cubic Ag2O (Pn-3m), (111) surface, 5.6 Å film by r2SCAN => ionization potential 5.40 eV
trigonal In3P2Sb (11-20) surface (P3m1), 4.3 Å thick film by PBEsol => ionization potential 5.18 eV
monoclinic MgSn2O3 (010) surface (P2_1/m), 6.0 Å thick film by HSE06@PBE => ionization potential 5.26 eV
orthorhombic LaScAl2O6 (100) surface (Imm2), 5.3 Å thick film by PBE (remark: doubtful: the cells may differ in a second way, such as a distortion that only some of them made, so their differences needn't come from the stated change) => ionization potential 4.87 eV
trigonal YNaOS (11-20) surface (P3m1), 6.4 Å thick film by PBE => ionization potential 4.67 eV
alpha-SnO (P4/nmm), two-dimensional (2D) nanosheet, 3 ML by LDA => ionization potential 4.59 eV [measured: SnO (P4/nmm): ionisation energy 4.65 eV (film, p-type, measured in air, photoelectron spectroscopy in air)]
tetragonal Bi2OS2 (P4/nmm), two-dimensional (2D) nanosheet, layer number N = 1 by PBE+D3(BJ) => ionization potential 5.02 eV
rhombohedral ordered Ga0.75Al0.25P0.75As0.25 (11-20) surface (R3m), 9.7 Å thick film by PBEsol => ionization potential 5.31 eV
W2MoS6 (Cm), sheet, 1 layer by PBE+D3(BJ) => ionization potential 5.77 eV
rhombohedral Li2HCl (10-10) surface (R-3m), 6.7 Å thick film by revPBE+D3(BJ) => ionization potential 4.70 eV
monoclinic HfSnO4 (001) surface (P2_1/c), 5.3 Å thick film by PBE0@PBE => ionization potential 8.51 eV
tetragonal LiGaO2 (001) surface (I4_1/amd), 8.5 Å thick film by LDA => ionization potential 5.91 eV
monoclinic Al2GeSiO7 (010) surface (Cm), 7.8 Å thick film by r2SCAN => ionization potential 7.67 eV
tetragonal ordered Hf0.5Ti0.5O2 (100) surface (P-42_1m), 7.1 Å thick film by PBE => ionization potential 7.62 eV
CrBr3 (R-3), sheet, 1 layer by HSE06 => ionization potential 7.51 eV
monoclinic KLaC2O6 (010) surface (Cm), 5.2 Å thick film by PBEsol => ionization potential 6.27 eV
theta-Al2O3 (C2/m), (001) surface, 11.0 Å film by LDA => ionization potential 6.88 eV
zircon-type ScPO4 (110) surface, 4.7 Å thick film by PW91 => ionization potential 7.89 eV
trigonal K2TiF6 (10-10) surface (P-3m1), 19.8 Å thick film by r2SCAN+D3(BJ)-ATM => ionization potential 7.84 eV
GeSb2Se2Te2, two-dimensional (2D) nanosheet by PBE (remark: doubtful) => ionization potential 5.07 eV
orthorhombic ordered In0.4Ga0.6P0.4As0.6 (010) surface (Imm2), 6.1 Å thick film by LAK => ionization potential 5.00 eV
trigonal SnGe2SeTe2 (11-20) surface (P3m1), 8.5 Å thick film by PBE => ionization potential 4.77 eV
HfS2, two-dimensional (2D) nanosheet by PBEsol => ionization potential 6.43 eV
orthorhombic ordered Mg0.8Cd0.2O (010) surface (Immm), 8.7 Å thick film by PBE+D3(BJ) => ionization potential 4.96 eV